First-principles data

NiAs-type iron monoantimonide (P6₃/mmc); r²SCAN; volume per atom: 18.5 A^3/atom
rutile ruthenium dioxide; PBEsol; mass density: 7.17 g/cm³; energy above the convex hull of competing phases: -193 meV atom⁻¹; D(EF): 0.57 per eV per atom [experiment: density = 6.97 g/cm³ (tetragonal, relative density)]
La₂Co₂GeSi (P4mm), double counting: fixed, kelvin: 600; PBEsol+DMFT at 600 K with a fixed double counting; percentage of magnetic-ion-derived states at the poorer edge of the DMFT gap Eg, reported as 0 if Eg is zero or set by a wide band: 0.00 %
LiScCrAs₂ (Pnma); r2SCAN+rVV10; formation energy per atom: -0.80 eV atom⁻¹
C15 NbCo₂; r²SCAN; magnetization M: 1.11 μB/atom
Ge₃As₂Se₃ (R3m); r2SCAN+rVV10; magnetization M: 0.00 μB/atom
HgIn2SnAs4 (I-42m); r2SCAN+rVV10; volume per atom: 28.1 A^3/atom
Co₃ZnGa₃ (Pnma); r²SCAN; formation energy per atom: -0.15 eV atom⁻¹